compound	case	functional	average bond length of Li in the domain interior [Å]	average bond length of Nb in the domain interior [Å]	avg. Li bond length, DW region [Å]	avg. Nb bond length, DW region [Å]	⟨d(Li)⟩, saddle point of wall motion [Å]	⟨d(Nb)⟩, saddle point of wall motion [Å]
180-degree domain wall on (10-10) in R3c-phase LiNbO3	X-wall, -2% biaxial strain in the basal plane	r2SCAN+rVV10	2.092	1.998	2.108	1.986	2.092	1.985